Computed values

| formula | symmetry | system | method | remark | Marcus activation energy for electron capture by the defect in charge state +3 [eV] |
|---|---|---|---|---|---|
| monoclinic HfO2 | P21/c | interstitial Ir, net spin 0 μB at charge +3 and 1 μB at charge +2 | HISS | a lower electronic state was found; an unsure charge correction; such barriers missed their lab check, and real ones can be far lower | 0.30 |